Computed values

compound  symmetry  case  method  remark  result
α-quartz silicon dioxide  P3_221  point defect B_i, charge +2, spin 1/2, about C1 symmetry, nucleus: O with 1 B at 1.48 Å and 2 Si at 1.77 to 1.79 Å, 1.48 Å from the atom with the most spin  r²SCAN on HSE06 geometries  this charge is never the stable one; in a test radical the isotropic part was over 25% off the all-electron value  ¹⁷O isotropic hyperfine coupling constant -73.6 MHz; b(¹⁷O) in A∥ = a + 2b -4.76 MHz
θ-aluminium oxide  -  point defect N_O, charge +2, spin 1/2, on the O site with 3 Al at a mean 1.83 Å, about C1 symmetry, nucleus: O with 4 Al at 1.81 to 2.10 Å, 3.01 Å from the atom with the most spin  PBEsol on HSE06 geometries  -  ¹⁷O isotropic hyperfine coupling constant -3.24 MHz; b(¹⁷O) in A∥ = a + 2b -2.48 MHz; ¹⁷O nuclear quadrupole coupling e²Qq/h -1.06 MHz; net spin within the atom's Voronoi cell 0.015 electrons
InGaZnO4  P2/m  interstitial O, Ga and Zn ordered in rows, charge -1, spin 1/2, about Cs symmetry, nucleus: O with 1 Ga at 1.92 Å, 2 Zn at 1.95 to 1.96 Å and 1 O at 2.08 Å, part of the defect and with the most spin  r²SCAN on HSE06 geometries  this charge is never the stable one; the state is in doubt; in a test radical the isotropic part was over 25% off the all-electron value  ¹⁷O isotropic hyperfine coupling constant -87.5 MHz; b(¹⁷O) in A∥ = a + 2b -77.8 MHz
baddeleyite-type hafnium dioxide  -  point defect Ti_i, charge -1, spin 1/2, about C1 symmetry, nucleus: O with 4 Hf at 2.12 to 2.24 Å, 4.53 Å from the atom with the most spin  r²SCAN on HSE06 geometries  in a test radical the isotropic part was over 25% off the all-electron value  ¹⁷O isotropic hyperfine coupling constant -5.88 MHz; b(¹⁷O) in A∥ = a + 2b -1.53 MHz
beta-Ga2O3  C2/m  Fe on Ga's site, charge +1, spin 2, on the Ga site with 6 O at a mean 2.00 Å, about C1 symmetry, nucleus: O with 3 Ga at 1.86 to 2.04 Å and 1 Fe at 2.16 Å, 2.16 Å from the atom with the most spin  DD-PBE0 on HSE06 geometries  the ground state is unsure  ¹⁷O isotropic hyperfine coupling constant -12.3 MHz; b(¹⁷O) in A∥ = a + 2b -4.04 MHz; ¹⁷O nuclear quadrupole coupling e²Qq/h -2.36 MHz; net spin within the atom's Voronoi cell 0.085 electrons
zinc(II) oxide  -  point defect Mn_Zn, charge +2, spin 3/2, about Cs symmetry, nucleus: O with 1 Mn at 1.77 Å and 3 Zn at 2.13 to 2.14 Å, 1.77 Å from the atom with the most spin  DD-PBE0 on HSE06 geometries  -  ¹⁷O isotropic hyperfine coupling constant -1.94 MHz; b(¹⁷O) in A∥ = a + 2b 7.22 MHz; ¹⁷O nuclear quadrupole coupling e²Qq/h -4.99 MHz; net spin within the atom's Voronoi cell -0.003 electrons
baddeleyite (zirconium oxide)  -  (v_O–C_O) defect complex, charge -1, spin 1/2, on the O site with 4 Zr at a mean 2.21 Å and the O site with 3 Zr at a mean 2.09 Å, about C1 symmetry, nucleus: O with 3 Zr at 2.05 to 2.16 Å, 3.6 Å from the atom with the most spin  HSE06 hybrid DFT  -  ¹⁷O isotropic hyperfine coupling constant -8.67 MHz; b(¹⁷O) in A∥ = a + 2b -2.33 MHz; ¹⁷O nuclear quadrupole coupling e²Qq/h 0.80 MHz; ηQ 0.54; net spin within the atom's Voronoi cell 0.036 electrons; integrated s spin density inside the atomic PAW sphere 0.001 electrons
magnesia  -  (H_i–v_Mg) defect complex, charge +1, spin 1, about Cs symmetry, nucleus: O with 5 Mg at 2.12 to 2.23 Å, 2.96 Å from the atom with the most spin  HSE06 hybrid DFT  HSE06, which gave the structure, may spread the hole too far  ¹⁷O isotropic hyperfine coupling constant -21.1 MHz; b(¹⁷O) in A∥ = a + 2b -53.3 MHz; ¹⁷O nuclear quadrupole coupling e²Qq/h -13.5 MHz; ηQ 0.03; net spin within the atom's Voronoi cell 0.716 electrons; integrated s spin density inside the atomic PAW sphere 0.011 electrons